Calculated properties

monoclinic HfO2, Ta_Hf-N_i, ground-state configuration in each charge state | HSE06 (remark: not checked against measurements) | change in defect formation energy at -1.5% volumetric strain under hydrostatic deformation, charge state 0: 78 meV | change in defect formation energy at +1.5% volumetric strain under hydrostatic deformation, charge state 0: -55 meV | formation enthalpy change of the defect in charge state 0 with -2% equibiaxial strain in the (001) plane: -131 meV | formation enthalpy change of the defect in charge state 0 with +2% equibiaxial strain in the (001) plane: 144 meV | ΔEf (q = 0) at -1% strain under uniaxial stress along [100]: 18 meV | ΔEf (q = 0) at +1% strain under uniaxial stress along [100]: -10 meV
InP, In_i center, ground-state configuration in each charge state | HSE06 | ΔE^f (q = +2, EF = Ev, hydrostatic, ΔV/V0 = -1.5%): 210 meV | ΔE^f (q = +2, EF = Ev, hydrostatic, ΔV/V0 = +1.5%): -202 meV | change in defect formation energy at -2% biaxial strain in the (001) plane for charge state +2, with the Fermi level at the VBM: 403 meV | change in defect formation energy at +2% biaxial strain in the (001) plane for charge state +2, with the Fermi level at the VBM: -2 meV | change in defect formation energy at -1% strain under uniaxial stress along [110], charge state +2, Fermi level at the VBM: 165 meV | change in defect formation energy at +1% strain under uniaxial stress along [110], charge state +2, Fermi level at the VBM: 0 meV